Ge(100)-(2×1) with one OH and one H coadsorbed on each dimer in a non-alternating arrangement along the row, Hf atom (bonded to 4 Cl, and to 2 O of the surface) of intact adsorbed HfCl4, adsorbed at an areal density of 0.78/nm² by HSE06 ΔSCF on r²SCAN+rVV10 geometries (remark: its lab check passed, but had no case like this; its calibration, in a metal, may not carry over; at best metastable, as a reacted form is lower; less sure, as electrons probably drifted into a level that the hole pulls down; less sure for a transition metal in a compound) => BE(Hf 4f7/2) relative to E_vac of the surface prior to adsorption (single-line experimental calibration) 21.61 eV
alpha-Al2O3 [R-3c], Os incorporated on the Al sublattice (Os_Al), charge +2, spin 3/2, about C3 symmetry, nucleus: Al with 6 O at 1.80 to 2.07 Å, 2.9 Å from the atom with the most spin, mean of 3 alike by HSE06 (remark: the isotropic part lacks core polarization) => isotropic component of the aluminum-27 hyperfine interaction 5.80 MHz, ²⁷Al dipolar hyperfine coupling b (A∥ = a_iso + 2b) 0.94 MHz